Simulation summary

## (101̄0)-oriented wurtzite AlAs surface in #186, 14.0 Å thick layer
PBE results
ionization potential (IP): 5.32 eV
observed: AlAs (F-43m): ionisation energy 6 eV

## BP in P-6m2, sheet, 1 layer
HSE06@PBE results
ionization potential (IP): 5.36 eV

## In3GaP2As2 in Cm, (010) surface, 4.2 Å film
PBE results
ionization potential (IP): 5.35 eV

## CsKBr2 in P-3m1, (11-20) surface, 4.7 Å film
PBEsol results
ionization potential (IP): 6.17 eV

## zinc-blende InSb in F-43m, (110) surface, 4.7 Å film
HSE06+D3(BJ) results
ionization potential (IP): 5.21 eV
observed: ionisation energy 4.84 eV (single crystal, (110) face, 1x1 surface)

## GeSi3 in C2/m, (100) surface, 6.3 Å film, hydrogen-capped
LDA results
ionization potential (IP): 4.94 eV

## (112̄0)-oriented CuPt-ordered GaAlAs₂ surface, 8.0 Å thick layer
MS2 results
ionization potential (IP): 5.42 eV

## (110)-oriented O4 Si1 Sn1 surface in #141, 4.6 Å thick layer
PBE results
ionization potential (IP): 7.88 eV

## (112̄0)-oriented Al1 As1 In1 P1 surface in #160, 12.2 Å thick layer
r2SCAN+rVV10 results
ionization potential (IP): 5.40 eV

## SnGeS2 in Pmc21, sheet, 3 layers
LDA results
remark: doubtful
ionization potential (IP): 5.22 eV

## Nb2AsP in Imm2, (010) surface, 3.4 Å film
PBEsol results
ionization potential (IP): 5.07 eV

## (010)-oriented N2 O1 Ti1 Zr1 surface in #9, 10.8 Å thick layer
PBEsol results
ionization potential (IP): 5.86 eV

## HfO2 in P42/nmc, (100) surface, 16.0 Å film
PBEsol results
ionization potential (IP): 5.55 eV

## Bi1 Cs1 F6, (112̄0) thin film, ~8 Å thick, outermost F replaced by H
WC results
ionization potential (IP): 8.01 eV

## (112̄0)-oriented C3 Ge1 Pb3 Sn1 surface in #156, 9.9 Å thick layer
AM05 results
ionization potential (IP): 4.44 eV

## Ga1 In1 S1 Se1 in #160, 2D sheet, 4 monolayers
LDA results
remark: doubtful
ionization potential (IP): 6.26 eV

## SrF2, (110) film, about 8 Å thick, with Ba for the outermost Sr
PBEsol results
ionization potential (IP): 6.23 eV

## (101̄0)-oriented Ag1 Br2 K1 surface in #164, 7.3 Å thick layer
PBEsol results
ionization potential (IP): 5.33 eV

## Bi3 Sb1 Se1 Te5 in #8, 2D sheet, 3 monolayers
r2SCAN+D3(BJ) results
remark: doubtful
ionization potential (IP): 4.70 eV

## (110)-oriented Ge1 O4 Si1 surface in #109, 6.5 Å thick layer
HSE06@PBE results
ionization potential (IP): 9.84 eV

## (112̄0)-oriented Ge1 Si5 surface in #156, film thickness: 7.8 Å, termination: H
WC results
ionization potential (IP): 4.68 eV

## S2 Si1 in #137, 2D sheet, 1 monolayer
LDA results
ionization potential (IP): 5.73 eV

## GaAlO3 in R3c, (11-20) surface, 4.9 Å film
PBE+D3 results
ionization potential (IP): 6.75 eV

## Ge1 Se1, 2D sheet, biaxial strain ε∥ = +0.75%
PBE results
ionization potential (IP): 5.03 eV